Simulation summary

DFT-PBEsol run on Sc3Cu2ZnN (No. 227) finished: rigidity modulus = 65 GPa, E = 166 GPa